Ni6IrZn in P4/mmm by DFT (r2SCAN) => distance between nearest nickel atoms 2.51 angstrom, shortest Ni–Zn bond length 2.51 angstrom, shortest Ni–Ir bond length 2.53 angstrom
orthorhombic Sc3InAl in Cmcm by DFT (r2SCAN) => shortest Sc–Al bond length 3.06 angstrom, shortest Sc–In bond length 3.06 angstrom
monoclinic AuIn2 in C2/m by DFT (r2SCAN) => shortest Au–In bond length 2.80 angstrom
orthorhombic Ni8GeSi2 in Immm by DFT (r2SCAN) => shortest Ni–Si bond length 2.31 angstrom, shortest Ni–Ge bond length 2.42 angstrom
orthorhombic YCoSi3 in Cmmm by DFT (r2SCAN) => shortest Co–Si bond length 2.24 angstrom, shortest Y–Si bond length 2.95 angstrom
CsAgTc2O8 in C2/m by DFT (r2SCAN) => shortest Tc–O bond length 1.71 angstrom, shortest Ag–O bond length 2.40 angstrom, shortest Cs–O bond length 3.00 angstrom
tetragonal CsK2AsS4 in I-42m by r2SCAN+rVV10 => shortest As–S bond length 2.17 angstrom, shortest K–S bond length 3.06 angstrom, shortest Cs–S bond length 3.61 angstrom
tetragonal Zr2CuAg in P4mm by DFT (r2SCAN) => shortest Cu–Ag bond length 2.77 angstrom, shortest Zr–Cu bond length 2.82 angstrom, shortest Zr–Ag bond length 2.87 angstrom
triclinic C15H14BrNO in P1 by r2SCAN+rVV10 => shortest C–H bond length 1.08 angstrom, shortest C–N bond length 1.28 angstrom, shortest C–O bond length 1.35 angstrom, distance between nearest carbon atoms 1.38 angstrom, shortest C–Br bond length 1.90 angstrom
triclinic Ni8IrPt2 in P-1 by DFT (r2SCAN) => distance between nearest nickel atoms 2.47 angstrom, shortest Ni–Pt bond length 2.53 angstrom, shortest Ni–Ir bond length 2.54 angstrom
Ac2NiNpO8 in P-1 by r2SCAN+U => shortest Ni–O bond length 1.78 angstrom, shortest Np–O bond length 1.88 angstrom, shortest Ac–O bond length 2.47 angstrom
Zr2Te3 in C2/m by r2SCAN+rVV10 => shortest Zr–Te bond length 2.85 angstrom